crystal & symmetry & case & method & calculated Eg [eV] & measured \\
\hline
LaLuO3 & R-3 & nonmagnetic calculation & DFT-HSE06 & 4.76 & LaLuO3 (perovskite, Pnma): optical gap = 5.6 eV \\